Simulation summary

Compound	Space group	Case	Theory	Remark	Result	observed
BiSnTe₃	No. 160	-	r²SCAN+rVV10	-	magnetic moment per atom 0.00 μ_B/atom	-
Mg₂SeS	No. 194	-	r2SCAN meta-GGA	-	magnetic moment per atom 0.00 μ_B/atom	-
RaSrTa₂O₇	No. 71	-	the study of doping limits (r²SCAN, against HSE06's band edges)	-	n-type pinning energy below the CBM -1.10 eV	-
rock-salt SrSe	Fm-3m	temperature: 300	r²SCAN+rVV10	-	r2SCAN BTE lattice thermal conductivity along c at 300 K 17.72 W m⁻¹ K⁻¹	-
SnAs₂O₅	No. 60	-	r2SCAN meta-GGA	-	shear elastic modulus 43 GPa; Young's modulus (Y) 110 GPa	-
PtZn₃	No. 139	-	r2SCAN meta-GGA	-	ΔH_f -0.41 eV atom⁻¹	-
HgOS	No. 82	-	r²SCAN+rVV10	-	density 7.15 g/cm³; cohesive energy 2.87 eV atom⁻¹	-
Be4GeAs4	P-43m	-	r2SCAN meta-GGA	-	mean atomic volume 17.2 Å³/atom	-
NaWS₄	No. 3	-	r²SCAN+rVV10	-	ΔH_f -0.76 eV atom⁻¹	-
Pd₃Zn₂₃	No. 160	-	r2SCAN meta-GGA	-	bulk modulus K 107 GPa	-
ScInTeO₆	No. 150	-	HSE06 hybrid DFT	-	calculated minimum direct energy gap 4.29 eV; calculated fundamental gap including spin–orbit effects 4.23 eV	-
Zr2Ti19Al39	Pmm2	-	r2SCAN meta-GGA	-	density 3.72 g/cm³; energy relative to competing phases 14 meV atom⁻¹; cohesive energy 4.48 eV atom⁻¹; electronic density of states at the Fermi level N(E_F) 0.38 per eV per atom	-
SrLuGa₃S₇	No. 159	-	r²SCAN+rVV10	-	ΔH_f -1.38 eV atom⁻¹	-
HfTa₂N₅	No. 63	-	r2SCAN meta-GGA	-	mean atomic volume 13.3 Å³/atom	-
Ni₅CuGe₂(101) slab	No. 139	slab: large	the study of adsorption in HSE06+D4 (starting from r²SCAN's structures)	on one of two sides that nearly tie	H adsorption energy (HSE06+D4) -1.02 eV; HSE06-D4 adsorption energy of CH₃ -0.05 eV; E_ads(H) − E_ads(CH₃) (HSE06+D4) -0.97 eV	-
YAuS₂	No. 166	-	r²SCAN+rVV10	-	mean atomic volume 26.3 Å³/atom	-
barium monouranate(101) slab	No. 57	-	r²SCAN+rVV10	-	surface energy σ 0.98 J/m^2	-
Sc₂CS	No. 194	-	r2SCAN meta-GGA	-	ΔH_f -1.54 eV atom⁻¹	-
TiVMoN₃	No. 146	-	r2SCAN meta-GGA	-	bulk modulus K 343 GPa	-
Mg₁₄MnIn	No. 187	-	r2SCAN meta-GGA	-	bulk modulus K 42 GPa	-
ScTaGe(20-21) slab	No. 189	-	r2SCAN meta-GGA	perhaps lowered by a distortion	surface energy σ 1.81 J/m^2	-
NaScSi₂O₆ pyroxene	-	-	DFT (PBEsol)	-	density 3.20 g/cm³; energy relative to competing phases -29 meV atom⁻¹	-
Ta₂NbC₂Sb	No. 194	-	r2SCAN meta-GGA	-	magnetic moment per atom 0.00 μ_B/atom	-
BiSb3Te6	R-3m	-	r²SCAN+D4	-	shear elastic modulus 18 GPa; Young's modulus (Y) 45 GPa	Bi0.5Sb1.5Te3 (alloy, R-3m): shear modulus = 21.1 GPa (initial sample before powdering, 4 mass% excess Te, ultrasonic), Young's modulus = 40.1 GPa (polycrystal, mechanically alloyed, spark plasma sintered, nanoindentation)
CaCdBe(SeO₄)F₄	No. 119	-	HSE06 hybrid DFT	-	calculated electronic band gap 6.12 eV	-
Pt8Ag14F	P2/m	(001) surface	RPBE	-	ΔE_O (RPBE) 2.61 eV; OOH adsorption energy (RPBE) 4.35 eV; difference in adsorption energy (O minus OOH) calculated with the RPBE functional -1.74 eV	-
Mn₂TiO₆(110) slab	No. 136	on: anion	r²SCAN+U	-	anion-site hydrogen adsorption energy ΔE_ads -2.64 eV	-
B₃AsP₂(310) slab	No. 36	-	r2SCAN meta-GGA	-	surface energy σ 1.47 J/m^2	-
Li₂Sr₂Mg₂SiTeSe₂	No. 164	-	r2SCAN meta-GGA	-	clamped-ion permittivity ε_∞ computed with the r2SCAN functional 6.57	-
HfTi₂Nb₂C₄As	No. 166	-	r2SCAN meta-GGA	-	γ (most stable face and termination, C-rich limit) 1.37 J/m^2; Φ (lowest-energy face, lowest-energy termination, C-rich limit) 3.79 eV	-
CeTh₆ZrO₁₆	No. 166	-	r2SCAN meta-GGA	-	mean atomic volume 14.1 Å³/atom	-
Ti₂HgH	No. 129	-	r2SCAN meta-GGA	-	mean atomic volume 14.4 Å³/atom	-